Computed values

At the PBE level, the (110) tetragonal Ta2NbC3 surface (I4/mmm) (slab thickness = 8.9 Å) shows a work function of 3.5 eV. At the PBEsol level, monoclinic In5GaAsP2Sb3 (Pm) shows an energy of mixing from In5GaAs3Sb3 and In5GaP3Sb3 in the Pm structure of 4.076 meV/atom. At the PBEsol level, the (100) orthorhombic ordered W0.5Mo0.5 surface (Cmmm) (slab thickness = 6.3 Å) shows a surface energy of 3.9 J/m². According to MS2, the (010) surface of In2GaAlAs4 (Cm) (10.5 Å film) has an electron affinity of 4.1 eV. According to LDA, a neutral Ag-site vacancy (next to 12 Ag) in trigonal Ag3In (P-3m1) (36 atoms per supercell) (remark: doubtful) has a density of states within about 0.4 eV of the Fermi level of 0.297 states/eV per atom. According to PBE, a neutral Cd-on-Zn antisite in Cd3ZnTe4 (P3m1) (32-atom cell) has a computed widest gap near the Fermi level of 0.633 eV and a computed gap between filled and empty levels of 0.633 eV. According to PBEsol, the (10-10) hexagonal cadmium selenide surface (slab thickness = 3.7 Å) has an ionization potential of 5.6 eV. Measurements on CdSe (P63mc) find an ionisation energy of 6.65 eV. According to PBEsol, the (110) zircon-type hafnium orthosilicate surface (slab thickness = 7.0 Å) has a surface energy of 1.4 J/m².